Compound  Symmetry  Functional  Remark  Result
Ti$_2$O(PO$_4$)$_2$  P$\bar{1}$  r²SCAN  -  C$_{45}$ -5.1 GPa; C$_{46}$ -6.3 GPa; C$_{56}$ -3.3 GPa
C$_7$H$_8$CuIN$_2$O$_2$  P$\bar{1}$  r²SCAN+rVV10  -  shortest Cu–I distance 2.60 Å
Y$_6$MnSn$_2$S$_{14}$  P3  r²SCAN  -  effective mass of electrons 1.60 m_e
Zr$_3$Co$_2$NiAl$_3$  P$\bar{6}$2m  r²SCAN  -  average interband ε₂ between 800 and 2500 nm 27
Nd$_3$Cu$_3$Sb$_4$  I$\bar{4}$3d  r²SCAN  -  Pugh's ductility index (B/G) 1.49; P-wave velocity V$_P$ 4.33 km/s; v$_t$ 2.58 km/s; average acoustic velocity 2.85 km/s; characteristic Debye temperature Θ 298 K; lower limit of lattice thermal conductivity 0.65 W m⁻¹ K⁻¹
Ni$_2$SeS  I$\bar{4}$2d  r²SCAN  -  E$_{form}$ -0.3 eV per atom
Fr$_2$NiMnF$_6$  R3m  r²SCAN+U  -  average volume per atom 17 Å^3/atom
Y$_2$Rh$_4$Ga$_3$Al  P$\bar{4}$m2  r²SCAN  -  average volume per atom 18 Å^3/atom
In$_6$SnBr$_8$  R$\bar{3}$  r²SCAN+rVV10  -  average volume per atom 35 Å^3/atom
CrFe$_2$Ni$_6$  Fmmm  r²SCAN  metallic, and in good metals electrons carry most of the heat  Pugh's ductility index (B/G) 2.04; P-wave velocity V$_P$ 6.03 km/s; v$_t$ 3.28 km/s; average acoustic velocity 3.66 km/s; characteristic Debye temperature Θ 490 K; lower limit of lattice thermal conductivity 1.4 W m⁻¹ K⁻¹
HfPt$_5$P  P4/mmm  r²SCAN  -  C$_{11}$ 304 GPa; C$_{12}$ 217 GPa; C$_{13}$ 179 GPa; C$_{33}$ 349 GPa; C$_{44}$ 54.4 GPa; C$_{66}$ 101 GPa
TaNb$_2$Ir  Ama2  r²SCAN  -  interband imaginary permittivity ε″ at 3 eV 20; interband imaginary permittivity ε″ at 5 eV 13
V$_9$Mn$_4$Ru$_{11}$  Cmmm  r²SCAN  -  net spin moment 0.0 μB/atom
TlPbBiCl$_6$  P$\bar{3}$1c  r²SCAN+rVV10  -  conduction-band density-of-states effective mass 0.76 m_e; N$_c$ at 300 K 1.7e+19 per cm³; energy of the next conduction band above the lowest one 0.14 eV; hole effective mass m$_p$* 0.85 m_e; m*$_{DOS}$,h 0.82 m_e; effective density of states at the valence band edge at 300 K 1.9e+19 per cm³
Sr(XeF$_2$)$_3$(PF$_6$)$_2$  C2/m  r²SCAN+rVV10 shifted to the HSE06 gap  -  b-axis refractive index at 589 nm 1.50; n (λ = 589 nm, E at 31° to c) 1.54; refractive index at 589 nm for light polarized at 22° to a 1.63
Ba$_2$Sr$_2$Au  P4/mmm  r²SCAN  -  average volume per atom 51 Å^3/atom